Computed values

crystal	symmetry	system	functional	energy relative to the P63mc (form 1) phase [meV/atom]
6H-ZnS	P63mc, no. 186	P63mc (form 2) before relaxation	Stillinger-Weber (force field)	0.00
21R-SiC	-	-	PBEsol	-0.16